Calculated properties

monoclinic HfO2, Ir replacing Hf, M_tot = 1 μ_B at q = -4, M_tot = 0 μ_B at q = -5, metastable state at q = -4 by HSE06 (remark: it has rearranged away from the named sites; one charge is never the lowest (negative U); the host also self-traps holes; such energies were too low in their lab check) => vertical transition energy for radiative hole capture, initial charge state -5 3.37 eV, vertical photoionization energy for hole emission from charge state -4 5.59 eV
Si, interstitial Re, N↑ − N↓ equivalent to 0 μB at q = +1 and 1 μB at q = 0 by HISS (remark: such values missed their lab check) => vertical emission energy for recombination of a conduction band electron with the defect in charge state +1 0.39 eV, vertical absorption energy for exciting an electron from the defect at charge 0 to the conduction band 0.43 eV, vertical transition energy for radiative hole capture, initial charge state 0 0.99 eV, vertical photoionization energy for hole emission from charge state +1 1.03 eV
InGaZnO4 (P2/m), gallium–oxygen divacancy, no cation disorder, O site with first shell of 2 Ga + 2 Zn at mean distance 1.99 Å, net spin moment 2 μB in charge state +1 and 1 μB in charge state 0 by r²SCAN (remark: one charge is never the lowest (negative U); such energies were too low in their lab check) => vertical emission energy for recombination of a conduction band electron with the defect in charge state +1 1.26 eV, vertical photoionization energy for hole emission from charge state +1 0.53 eV
zinc-blende Si0.5Ge0.5 (F-43m), Ni replacing Si, chemically ordered alloy, total spin moment of 2 μ_B in the 0 charge state and 1 μ_B in the -1 charge state by r²SCAN (remark: the same atoms are lower as another defect; the spin is unsure; such energies were too low in their lab check) => vertical emission energy for recombination of a conduction band electron with the defect in charge state 0 0.36 eV, vertical absorption energy for exciting an electron from the defect at charge -1 to the conduction band 0.54 eV, vertical transition energy for radiative hole capture, initial charge state -1 0.23 eV, vertical photoionization energy for hole emission from charge state 0 0.41 eV
4H-SiC (P63mc), interstitial Ir, M_tot = 1 μ_B at q = +2, M_tot = 0 μ_B at q = +1, metastable state at q = +2 by r²SCAN (remark: one charge is never the lowest (negative U); such energies were too low in their lab check) => vertical emission energy for recombination of a conduction band electron with the defect in charge state +2 2.20 eV, vertical photoionization energy for hole emission from charge state +2 0.41 eV
GaAs, As vacancy, N↑ − N↓ equivalent to 0 μB at q = +3 and 1 μB at q = +2 by HISS (remark: one charge is never the lowest (negative U); such values missed their lab check) => vertical emission energy for recombination of a conduction band electron with the defect in charge state +3 0.97 eV, vertical absorption energy for exciting an electron from the defect at charge +2 to the conduction band 1.71 eV, vertical photoionization energy for hole emission from charge state +3 0.74 eV
β-Si3N4 (P63/m), Pd on Si's site, net spin 1 μB at charge +1 and 2 μB at charge 0 by HISS (remark: the spin is unsure; such values missed their lab check) => vertical emission energy for recombination of a conduction band electron with the defect in charge state +1 5.48 eV, vertical photoionization energy for hole emission from charge state +1 1.14 eV
GaN, Au replacing Ga, N↑ − N↓ equivalent to 3 μB at q = +1 and 2 μB at q = 0 by r²SCAN (remark: such energies were too low in their lab check) => vertical emission energy for recombination of a conduction band electron with the defect in charge state +1 1.52 eV, vertical absorption energy for exciting an electron from the defect at charge 0 to the conduction band 2.31 eV, vertical transition energy for radiative hole capture, initial charge state 0 0.06 eV, vertical photoionization energy for hole emission from charge state +1 0.85 eV
HfZrO4 (Pc), Mn on Hf's site, net spin 4 μB at charge -1 and 5 μB at charge -2 by r²SCAN (remark: the host also self-traps holes; such energies were too low in their lab check) => vertical transition energy for radiative hole capture, initial charge state -2 1.14 eV, vertical photoionization energy for hole emission from charge state -1 3.66 eV
monoclinic ZrO2, Zr vacancy, N↑ − N↓ equivalent to 1 μB at q = -3 and 0 μB at q = -4 by DD-r2SCAN (remark: one charge is never the lowest (negative U); such values missed their lab check) => vertical emission energy for recombination of a conduction band electron with the defect in charge state -3 2.10 eV, vertical absorption energy for exciting an electron from the defect at charge -4 to the conduction band 5.23 eV
CuAu-I ordered InGaAs2 (P-4m2), Pt on Ga's site, net spin 1 μB at charge 0 and 0 μB at charge -1 by HISS (remark: such values missed their lab check) => vertical emission energy for recombination of a conduction band electron with the defect in charge state 0 0.19 eV, vertical absorption energy for exciting an electron from the defect at charge -1 to the conduction band 0.56 eV, vertical transition energy for radiative hole capture, initial charge state -1 0.39 eV, vertical photoionization energy for hole emission from charge state 0 0.75 eV
beta-Ga2O3 (C2/m), Cu on Ga's site, on the Ga site with 6 O neighbours at a mean 2.00 Å, net spin 2 μB at charge 0 and 1 μB at charge -1 by HISS (remark: the host also self-traps holes; such values missed their lab check) => vertical transition energy for radiative hole capture, initial charge state -1 1.24 eV, vertical photoionization energy for hole emission from charge state 0 3.41 eV
alpha-Al2O3 (R-3c), Cr on Al's site, net spin 1 μB at charge +2 and 2 μB at charge +1 by DD-r2SCAN (remark: such values missed their lab check) => vertical emission energy for recombination of a conduction band electron with the defect in charge state +2 8.20 eV, vertical photoionization energy for hole emission from charge state +2 1.94 eV
alpha-quartz SiO2 (P3221), Pd on Si's site, net spin 1 μB at charge -1 and 0 μB at charge -2, in a metastable form at charge -1 by DD-r2SCAN (remark: a lower state was found; such values missed their lab check) => vertical emission energy for recombination of a conduction band electron with the defect in charge state -1 2.71 eV, vertical absorption energy for exciting an electron from the defect at charge -2 to the conduction band 5.26 eV, vertical transition energy for radiative hole capture, initial charge state -2 5.32 eV, vertical photoionization energy for hole emission from charge state -1 7.87 eV